| Crystal | Case | Theory | Remark | ⁶⁷Zn C_Q [MHz] | Quadrupolar asymmetry parameter ηQ |
|---|---|---|---|---|---|
| amorphous Ga-Zn-O with Ga:Zn = 1:5 | Zn atom (bonded to 3 O; 2.99 Å from the defect) at an O vacancy with one H 2.8 Å away (charge -1; as H on metal; the missing O was bonded to 1 Ga and 2 Zn; the metals nearest to the vacant site are Zn at 1.5 Å, Ga at 1.6 Å, Zn at 1.9 Å, Zn at 3.2 Å and Zn at 3.5 Å) | r2SCAN | such values missed their lab check; a learned potential made the glass; metals trap two of the electrons, and in HSE06 such forms are almost never as stable as charge +1 | 57.0 | 0.22 |
| amorphous Ga-Zn-O with Ga:Zn = 1:2 | Zn atom (bonded to 4 O at 1.89 to 2.03 Å), defect-free quenched configuration #6 | r2SCAN | such values missed their lab check; a learned potential made the glass | 18.7 | 0.65 |